r²SCAN gives an In atom (neighbours O at 2.08, 2.10, 2.11 and 2.38 Å; nearest metal Ga at 3.04 Å; 1.92 Å from the defect) at an O vacancy (charge +1; the missing O was bonded to 1 In and 1 Ga; nearest metals Ga at 1.9 Å, In at 1.9 Å, In at 3.2 Å, Zn at 3.5 Å and Zn at 3.9 Å) in amorphous InGaZnO4 of low density (4.75 g/cm³) (remark: a learned potential made the glass; this form is never the stable one in HSE06) a s-like net spin within the atom's PAW radius of 0.051 electrons, a p spin population ρp inside the atom's PAW sphere of 0.066 electrons and a d-orbital spin population in the atom's PAW sphere of 0.007 electrons.